First-principles data

r2SCAN gives TaTi$_{7}$C$_{8}$ (space group Fm$\bar{3}$m) an average linear thermal expansivity at T = 300 K of 5.9 ppm/K, a mean α$_{L}$ (300–1000 K) of 7.4 ppm/K, a full-QHA average linear expansion coefficient α at 300 K of 6.0 ppm/K, a thermodynamic Gruneisen parameter (300 K) of 1.67, a (∂P/∂T)_V at 300 K of 4.7 MPa/K and a zero-point lattice expansion ΔV/V of 0.72 % of volume.
r2SCAN with spin–orbit coupling gives Ba3ThSe7 (space group Imm2) (remark: The undoped crystal's own electrons and holes change the coefficient by 10 μV/K or more up to 10¹⁹ per cm³ at 900 K, and the second set's often at heavier doping and lower temperature too. Those values hang on the gap, and on giving electrons and holes the same relaxation time. r2SCAN usually makes a gap too narrow. HSE06 gives these bands a gap of 1.72 eV) an intrinsic thermopower at 600 K with a scattering rate proportional to the density of states of -977 μV/K and an intrinsic thermopower at 900 K with a scattering rate proportional to the density of states of -720 μV/K.